Calculated properties

With PBEsol, we obtain for a sheet of SbSeO [C2] (4 layers) an effective mass of electrons of 0.46 mₑ. Calculations on cubic perovskite lanthanum aluminum oxide with HSE06 yield an effective mass of electrons of 0.45 mₑ.